{"compound": "Ga4ZnCu3Ca2", "space_group": "P-4m2", "system": "Ca_Ga^0 (site 2 of 3), relative to the pure elements, supercell of 30 atoms", "method": "MACE-MPA-0 (machine-learned potential)", "energy of formation [eV]": 1.07}
{"compound": "(001) Ga6PdRu5 surface", "space_group": "Immm", "system": "thickness t = 19.1 Å", "method": "r2SCAN", "average nearest-neighbor distance [angstrom]": 2.565, "height difference between the highest and lowest nuclei in the film [angstrom]": 17.22, "shortest interatomic distance d_min [angstrom]": 2.519}
{"compound": "Sr3CaAl8", "space_group": "R3m", "system": "Ba substituting for Sr (next to 12 Al, 3 Ca and 1 Sr), 1 in 12", "method": "r2SCAN+SOC", "average DOS within approximately ±0.4 eV of the Fermi level [states/eV per atom]": 0.503}
{"compound": "Al4AgYGe2", "space_group": "R-3m", "system": "Cu_Ag, substituted fraction x = 1/4", "method": "HSE06", "substitutional energy [eV]": -0.70}